substitutional Hf on the Ta site in amorphous Cu50Ta50, average over sites | r²SCAN (remark: this method missed its lab check; a learned potential made the glass; only 1 site gave a value; sites were chosen for an easy hop of the host's atom) | activation energy of the vacancy hop relative to Ta's own (barrier difference less binding): -1.22 eV